Computed values

[PET-MAD-S 1.6 (machine-learned potential)] Al1 Cu4 Ti1 in F-43m, no. 216: shear modulus (Hill average) = 60.81 GPa, Young's modulus (Hill average) = 160.2 GPa, elastic constant C11 = 202.0 GPa, elastic constant C12 = 118.2 GPa, elastic constant C44 = 78.02 GPa, Poisson's ratio (Hill average) = 0.317